transition-state theory on rev-vdW-DF2//r²SCAN+rVV10 gives the reaction AsH3(g) → AsH2* + H* (dissociative adsorption; AsH2 goes to the Ga atom and H to the As atom) at two bonded surface atoms (bare Ga and bare As) on adsorbate-free GaAs(110) at an in-plane lattice strain of −1.5% (lateral cell area of 1.31 nm²) (remark: r2SCAN+rVV10 missed its lab check on barriers) a base-10 logarithm of the per-site rate (s⁻¹, per free site) of barrier crossing from the gas at 1 Torr and 400 °C of -1.8, a base-10 logarithm of the per-site rate (s⁻¹, per free site) of barrier crossing from the gas at 1 Torr and 550 °C of -0.9, a base-10 logarithm of the per-site rate (s⁻¹, per free site) of barrier crossing from the gas at 1 Torr and 700 °C of -0.2, a log10[k(400 °C)/s⁻¹], starting from the adsorbed state of 5.2, a log10[k(550 °C)/s⁻¹], starting from the adsorbed state of 6.6 and a log10[k(700 °C)/s⁻¹], starting from the adsorbed state of 7.6.
transition-state theory on rev-vdW-DF2//r²SCAN+rVV10 gives the reaction N2H4 → NH2* + NH2* (dissociative adsorption) on clean copper (111) surface (lateral cell area of 0.88 nm²) (remark: r2SCAN+rVV10 missed its lab check on barriers) a base-10 logarithm of the per-site rate (s⁻¹, per free site) of barrier crossing from the gas at 1 Torr and 100 °C of 1.8, a base-10 logarithm of the per-site rate (s⁻¹, per free site) of barrier crossing from the gas at 1 Torr and 200 °C of 1.9, a base-10 logarithm of the per-site rate (s⁻¹, per free site) of barrier crossing from the gas at 1 Torr and 300 °C of 2.0, a base-10 logarithm of the per-site rate (s⁻¹, per free site) of barrier crossing from the gas at 1 Torr and 400 °C of 2.1, a log10[k(100 °C)/s⁻¹], starting from the adsorbed state of 4.1 and a log10[k(200 °C)/s⁻¹], starting from the adsorbed state of 6.1.
transition-state theory on rev-vdW-DF2//r²SCAN+rVV10 gives the reaction SiH3CH3(g) + H* → SiH2CH3* + H2(g) (exchange with a surface group; the two bonds swap partners) at a surface Sn atom next to Ge on H-covered Ge(001)-2×1 (lateral cell area of 2.56 nm²) (remark: not checked against measurements; a lower path may exist) a base-10 logarithm of the per-site rate (s⁻¹, per free site) of barrier crossing from the gas at 1 Torr and 300 °C of -12.9, a base-10 logarithm of the per-site rate (s⁻¹, per free site) of barrier crossing from the gas at 1 Torr and 400 °C of -10.6, a base-10 logarithm of the per-site rate (s⁻¹, per free site) of barrier crossing from the gas at 1 Torr and 500 °C of -8.8, a log10[k(300 °C)/s⁻¹], starting from the adsorbed state of -4.5, a log10[k(400 °C)/s⁻¹], starting from the adsorbed state of -2.0 and a log10[k(500 °C)/s⁻¹], starting from the adsorbed state of -0.1.
transition-state theory on RPBE//r²SCAN+rVV10 predicts that the reaction O-H* + TiI4 → O-TiI3* + HI (first ligand exchange) on hydroxylated α-Al₂O₃(0001) (15.3 bridging OH nm⁻²) (lateral cell size 1.37 nm²) (remark: r2SCAN+rVV10 missed its lab check on barriers; a higher saddle may lie on the way; this method's largest rise lies between other states) has a log10 reaction rate (s⁻¹ per free site, from the gas, 1 Torr, 300 °C) of -10.5 and a log10 reaction rate (s⁻¹ per free site, from the gas, 1 Torr, 400 °C) of -8.9.
transition-state theory on ωB97M-V//r²SCAN+rVV10 with a CCSD(T) cluster correction predicts that the ligand transfer F* + AlCl(CH3)2 → CH3* + AlFCl(CH3), which hands CH3 to a top Si atom (originally bonded to 3 N and 1 F) on (0001) face of beta-Si₃N₄ bearing 6.0 fluorine atoms and 6.0 NH per square nanometer (A = 1.50 nm² per surface cell) (remark: r2SCAN+rVV10 missed its lab check on barriers; a higher saddle may lie on the way) has a log10 of the rate per empty site in s⁻¹ for gas-phase reactant at 1 Torr crossing the barrier at 150 °C of -13.5, a log10 of the rate per empty site in s⁻¹ for gas-phase reactant at 1 Torr crossing the barrier at 250 °C of -11.2, a log10 of the rate per empty site in s⁻¹ for gas-phase reactant at 1 Torr crossing the barrier at 350 °C of -9.6, a log10 of the kinetic constant in s⁻¹ for the adsorbed molecule passing over the barrier at 150 °C of -11.1, a log10 of the kinetic constant in s⁻¹ for the adsorbed molecule passing over the barrier at 250 °C of -6.8 and a log10 of the kinetic constant in s⁻¹ for the adsorbed molecule passing over the barrier at 350 °C of -3.9.
transition-state theory on rev-vdW-DF2//r²SCAN+rVV10 predicts that the etch step (*Si)3Si(OH) + HCl(g) → (*Si)2SiCl(OH) + *SiH (HCl breaking the Si-Si back bond) on OH/Si(111) at 1 ML coverage (one OH on every topmost Si) (1.15 nm² slab model) (remark: r2SCAN+rVV10 missed its lab check on barriers; a higher saddle may lie on the way; a lower path may exist; the saddle covers only a later part of the step) has a log10 reaction rate (s⁻¹ per free site, from gas, 1 Torr, 25 °C) of -10.7, a log10 reaction rate (s⁻¹ per free site, from gas, 1 Torr, 250 °C) of -5.1, a log10 reaction rate (s⁻¹ per free site, from gas, 1 Torr, 600 °C) of -1.9, a log base 10 of the per-second reaction rate constant of the adsorbed species at 25 °C of -9.4, a log base 10 of the per-second reaction rate constant of the adsorbed species at 250 °C of 0.3 and a log base 10 of the per-second reaction rate constant of the adsorbed species at 600 °C of 5.5.
transition-state theory on r²SCAN+rVV10 gives the etch step (*Ge)(*Si)(*SiH)Ge(OH) + H2O(g) → (*Ge)(*Si)Ge(OH)2 + *SiH2 (H2O breaking the Ge-Si dimer bond) on Si0.5Ge0.5(100)-(2×1), with one H on each dimer atom (at the Ge that starts bonded to O at 1.81, Si at 2.40, Si at 2.48 and Ge at 2.45 Å, whose 2.48 Å bond breaks, 1.22 nm² cell) (remark: this method missed its lab check on barriers; one random arrangement of the alloy) a log10 reaction rate (s⁻¹ per free site, from gas, 1 Torr, 25 °C) of -13.6, a log10 reaction rate (s⁻¹ per free site, from gas, 1 Torr, 250 °C) of -6.8, a log10 reaction rate (s⁻¹ per free site, from gas, 1 Torr, 600 °C) of -3.0, a log base 10 of the per-second reaction rate constant of the adsorbed species at 25 °C of -11.4, a log base 10 of the per-second reaction rate constant of the adsorbed species at 250 °C of -1.5 and a log base 10 of the per-second reaction rate constant of the adsorbed species at 600 °C of 3.8.
transition-state theory on HSE06-D3(BJ)//r²SCAN+rVV10 predicts that the reaction O-AlH2(NMe3)* + NH3 → O-AlH(NH2)(NMe3)* + H2 (co-reactant's ligand exchange; following O-H* + AlH3(NMe3) → O-AlH2(NMe3)* + H2; the grafted Al is bonded to one O of the surface) on (101) surface of α-cristobalite SiO₂ with 4.9 Q³ silanols per nm² (lateral cell size 1.63 nm²) (remark: r2SCAN+rVV10 missed its lab check on barriers; a barrierless path may exist) has a log10 reaction rate (s⁻¹ per free site, from the gas, 1 Torr, 100 °C) of 2.6, a log10 reaction rate (s⁻¹ per free site, from the gas, 1 Torr, 200 °C) of 2.3, a log10 reaction rate (s⁻¹ per free site, from the gas, 1 Torr, 300 °C) of 2.1, a log10 reaction rate (s⁻¹ per free site, from the gas, 1 Torr, 400 °C) of 2.0, a base-10 log of the elementary-step rate constant, in s⁻¹, from the adsorbed initial state at 100 °C of 6.1 and a base-10 log of the elementary-step rate constant, in s⁻¹, from the adsorbed initial state at 200 °C of 7.3.
transition-state theory on ωB97M-V//r²SCAN+rVV10 predicts that the ligand transfer Cl* + CF3COOH → CF3COO* + HCl, which hands CF3COO to a top Mg atom (originally bonded to 5 Cl) on MgCl₂ (101̄4) surface (A = 1.56 nm² per surface cell) (remark: r2SCAN+rVV10 missed its lab check on barriers; a lower path may exist; the products lie above the transition state) has a log10 of the rate per empty site in s⁻¹ for gas-phase reactant at 1 Torr crossing the barrier at 150 °C of 3.7, a log10 of the rate per empty site in s⁻¹ for gas-phase reactant at 1 Torr crossing the barrier at 250 °C of 2.9, a log10 of the rate per empty site in s⁻¹ for gas-phase reactant at 1 Torr crossing the barrier at 350 °C of 2.5, a log10 of the kinetic constant in s⁻¹ for the adsorbed molecule passing over the barrier at 150 °C of 5.2, a log10 of the kinetic constant in s⁻¹ for the adsorbed molecule passing over the barrier at 250 °C of 6.6 and a log10 of the kinetic constant in s⁻¹ for the adsorbed molecule passing over the barrier at 350 °C of 7.5.
transition-state theory on HSE06-D3(BJ)//r²SCAN+rVV10 predicts that the reaction Si2Cl6(g) + H* → SiCl3* + SiHCl3(g) (exchange with a surface group; the two bonds swap partners) at a surface Ge atom on H-covered Ge(111) (lateral cell area of 1.25 nm²) (remark: not checked against measurements) has a base-10 logarithm of the per-site rate (s⁻¹, per free site) of barrier crossing from the gas at 1 Torr and 300 °C of -13.4, a base-10 logarithm of the per-site rate (s⁻¹, per free site) of barrier crossing from the gas at 1 Torr and 400 °C of -11.3, a base-10 logarithm of the per-site rate (s⁻¹, per free site) of barrier crossing from the gas at 1 Torr and 500 °C of -9.7, a log10[k(300 °C)/s⁻¹], starting from the adsorbed state of -5.4, a log10[k(400 °C)/s⁻¹], starting from the adsorbed state of -2.7 and a log10[k(500 °C)/s⁻¹], starting from the adsorbed state of -0.8.
transition-state theory on HSE06-D3(BJ)//r²SCAN+rVV10 with a CCSD(T) cluster correction predicts that the etch step (*C)3Si• + HF(g) → (*C)3SiF + H(g) (the dangling bond taking F from HF) on H/4H-SiC(0001) at a coverage of one H on every surface Si site (0.98 nm² slab model) (remark: this method missed its lab check on barriers; a lower path may exist; on the hexagonally stacked one of this polytype's two terraces; semilocal DFT tends to lower or remove radicals' barriers) has a log10 reaction rate (s⁻¹ per free site, from gas, 1 Torr, 25 °C) of -12.0, a log10 reaction rate (s⁻¹ per free site, from gas, 1 Torr, 250 °C) of -5.4 and a log10 reaction rate (s⁻¹ per free site, from gas, 1 Torr, 600 °C) of -1.7.
transition-state theory on r²SCAN+rVV10 predicts that the reaction SiH2Cl2(g) + NH2* → NH(SiH2Cl)* + HCl(g) (exchange with a surface group; the two bonds swap partners) at a surface Ga atom on otherwise unpassivated GaN(101̄0) surface (adjacent N-H group, surface supercell of 1.32 nm²) (remark: not checked against measurements; a barrierless path may exist; a lower path may exist; the products lie above the transition state) has a base-10 logarithm of the per-site rate (s⁻¹, per free site) of barrier crossing from the gas at 1 Torr and 1100 °C of 4.3, a log10 k (s⁻¹) for barrier crossing starting from an intermediate, 700 °C of 6.6, a log10 k (s⁻¹) for barrier crossing starting from an intermediate, 900 °C of 7.9 and a log10 k (s⁻¹) for barrier crossing starting from an intermediate, 1100 °C of 8.9.
transition-state theory on r²SCAN+rVV10 gives the ligand transfer F* + SOCl2 → Cl* + SOFCl, which hands Cl to a top Zr atom (originally bonded to 6 F) on β-phase ZrF₄(1̄11) (A = 1.80 nm² per surface cell) (remark: this method missed its lab check on barriers; the barrier may be largely the molecule's release from another site) a log10 of the rate per empty site in s⁻¹ for gas-phase reactant at 1 Torr crossing the barrier at 150 °C of -9.2, a log10 of the rate per empty site in s⁻¹ for gas-phase reactant at 1 Torr crossing the barrier at 250 °C of -7.4, a log10 of the rate per empty site in s⁻¹ for gas-phase reactant at 1 Torr crossing the barrier at 350 °C of -6.2, a log10 of the kinetic constant in s⁻¹ for the adsorbed molecule passing over the barrier at 150 °C of -4.8, a log10 of the kinetic constant in s⁻¹ for the adsorbed molecule passing over the barrier at 250 °C of -1.5 and a log10 of the kinetic constant in s⁻¹ for the adsorbed molecule passing over the barrier at 350 °C of 0.6.
transition-state theory on HSE06-D3(BJ)//r²SCAN+rVV10 predicts that the reaction OH* + EtSH → SEt* + H2O (surface group's replacement) on amorphous InGaZnO4 with 6.9 OH per nm² (1.16 nm² cell) (remark: not checked against measurements; one patch of a glass that a learned potential made) has a log10 reaction rate (s⁻¹ per free site, from the gas, 1 Torr, 300 °C) of 4.3, a log10 reaction rate (s⁻¹ per free site, from the gas, 1 Torr, 400 °C) of 3.7, a base-10 log of the elementary-step rate constant, in s⁻¹, from the adsorbed initial state at 100 °C of 9.4, a base-10 log of the elementary-step rate constant, in s⁻¹, from the adsorbed initial state at 200 °C of 10.0, a base-10 log of the elementary-step rate constant, in s⁻¹, from the adsorbed initial state at 300 °C of 10.4 and a base-10 log of the elementary-step rate constant, in s⁻¹, from the adsorbed initial state at 400 °C of 10.6.
transition-state theory on RPBE//r²SCAN+rVV10 gives the reaction O-W(NtBu)2(NMe2)* + H2O → O-W(NtBu)2(OH)* + HNMe2 (co-reactant's ligand exchange; following O-H* + W(NtBu)2(NMe2)2 → O-W(NtBu)2(NMe2)* + HNMe2; the grafted W is bonded to two O of the surface) on hydroxylated monoclinic-phase HfO₂ (1̄11), OH site density 2.3 per nm² terminal plus 2.3 per nm² bridging (lateral cell area of 1.31 nm²) (remark: r2SCAN+rVV10 missed its lab check on barriers; a higher saddle may lie on the way; the barrier may be largely the molecule's release from another site) a base-10 logarithm of the per-site rate (s⁻¹, per free site) of barrier crossing from the gas at 1 Torr and 300 °C of -7.4, a base-10 logarithm of the per-site rate (s⁻¹, per free site) of barrier crossing from the gas at 1 Torr and 400 °C of -5.8, a log10[k(100 °C)/s⁻¹], starting from the adsorbed state of -8.3, a log10[k(200 °C)/s⁻¹], starting from the adsorbed state of -3.6, a log10[k(300 °C)/s⁻¹], starting from the adsorbed state of -0.5 and a log10[k(400 °C)/s⁻¹], starting from the adsorbed state of 1.7.
transition-state theory on rev-vdW-DF2//r²SCAN+rVV10 gives the reaction O-SnBr3* + H2O → O-SnBr2(OH)* + HBr (co-reactant's ligand exchange; following O-H* + SnBr4 → O-SnBr3* + HBr; the grafted Sn is bonded to one O and one OH of the surface) on hydroxylated bixbyite In₂O₃(111) with 3.4 bridging OH/nm² (lateral cell area of 1.78 nm²) (remark: r2SCAN+rVV10 missed its lab check on barriers; a higher saddle may lie on the way; a lower path may exist; the barrier may be largely the molecule's release from another site; the products lie above the transition state) a base-10 logarithm of the per-site rate (s⁻¹, per free site) of barrier crossing from the gas at 1 Torr and 200 °C of -1.9, a base-10 logarithm of the per-site rate (s⁻¹, per free site) of barrier crossing from the gas at 1 Torr and 300 °C of -1.0, a base-10 logarithm of the per-site rate (s⁻¹, per free site) of barrier crossing from the gas at 1 Torr and 400 °C of -0.3, a log10[k(100 °C)/s⁻¹], starting from the adsorbed state of -4.0, a log10[k(200 °C)/s⁻¹], starting from the adsorbed state of -0.2 and a log10[k(300 °C)/s⁻¹], starting from the adsorbed state of 2.2.